GGA-PBE predicts that the (001) surface of ScAu2 in I4/mmm (17.6 Å film) has a density of electronic states g(E) within roughly 0.2 eV on either side of the Fermi level of 0.573 states/eV per atom.